{"compound": "rs-AlN with 8.33 cation% B", "system": "fully relaxed Al44B4N48 supercell, one special quasi-random structure", "method": "HSE06 on r²SCAN+rVV10 geometries", "remark": "the same calculation in r2SCAN+rVV10 missed its lab check", "energy relative to the wurtzite phase [meV per formula unit]": 371.5}
{"compound": "S substituting for Ni at the Σ5 (310)[001] symmetric tilt grain boundary in CsCl-type NiAl", "system": "1.29 solute atoms per nm²", "method": "PBEsol + Landauer transport", "remark": "the same calculation in r2SCAN missed its lab check on pure metals' clean boundaries; may not be converged", "specific resistance added to the clean boundary's [fΩ m²]": 0.214, "specific resistance [fΩ m²]": 0.770, "mean electron reflection probability [%]": 43.6, "Landauer conductance per area [×10¹⁵ S/m²]": 0.5670}
{"compound": "cobalt aluminide", "space_group": "Pm-3m, no. 221", "system": "interstitial oxygen (O(i)) diffusion, O surrounded by 2 Al and 4 Co at the rate-determining saddle point for three-dimensional diffusion", "method": "r2SCAN meta-GGA", "remark": "run without spin, though r2SCAN would give the crystal moments", "shortest O-Al distance [Å]": 1.73, "shortest O-Co distance [Å]": 2.01, "distance of O from the nearest ideal Al site [Å]": 1.41, "length of O's hop [Å]": 1.99}
{"compound": "a-Al2O3 with 7.2 F/nm²", "system": "ligand transfer F* + Sn(acac)2 → acac* + SnF(acac), which hands acac to a top Al atom (originally bonded to 2 O and 2 F), surface unit cell of 1.11 nm²", "method": "ωB97M-V//r²SCAN+rVV10", "remark": "not checked against measurements; one patch of a glass that a learned potential made; the surface is metastable, as it has a lower form", "adsorption energy before reaction (negative if bound) [eV]": -2.18, "reaction energy (from the separated reactants to the separated products) [eV]": -0.75, "reaction energy (from the separated reactants to the adsorbed products, before desorption) [eV]": -2.44, "desorption energy of the gaseous product [eV]": 1.68, "reaction energy (from the separated reactants to the separated products, in the surface's lowest form found) [eV]": -0.99}